Simulation summary

* cubic La₄CoZn (space group F4̄3m): r²SCAN interband ε2 (3 eV) 12, interband ε2 (5 eV) 4.7
* tetragonal Zr₃Zn₂In (space group P4/mmm): r²SCAN interband ε2 (0.5 eV) 53, interband ε2 (0.75 eV) 41, interband ε2 (1 eV) 37, interband ε2 (1.25 eV) 32, interband ε2 (1.5 eV) 23, interband ε2 (2 eV) 18
* Sr2Zn3AlSn4 (space group P-4m2): r²SCAN interband ε2 (3 eV) 20, interband ε2 (5 eV) 4.7
* tetragonal TbB₂C₂ (space group P4/mbm): r²SCAN interband ε2 (3 eV) 4.6, interband ε2 (5 eV) 4.7
* cubic RuPtAl₂ (space group Fm3̄m): r²SCAN interband ε2 (0.5 eV) 21, interband ε2 (0.75 eV) 28, interband ε2 (1 eV) 25, interband ε2 (1.25 eV) 22, interband ε2 (1.5 eV) 19, interband ε2 (2 eV) 14
* tetragonal Pd₉Al₂Te (space group P4/mmm): r²SCAN interband ε2 (0.5 eV) 64, interband ε2 (0.75 eV) 50, interband ε2 (1 eV) 46, interband ε2 (1.25 eV) 37, interband ε2 (1.5 eV) 37, interband ε2 (2 eV) 29
* tetragonal Au₂Sn (space group I4/mmm): r²SCAN interband ε2 (3 eV) 12, interband ε2 (5 eV) 4.7
* monoclinic Ba₂InPbP (space group P2₁/m): r2SCAN+rVV10 interband ε2 (0.5 eV) 0.51, interband ε2 (0.75 eV) 11, interband ε2 (1 eV) 15, interband ε2 (1.25 eV) 15, interband ε2 (1.5 eV) 13, interband ε2 (2 eV) 12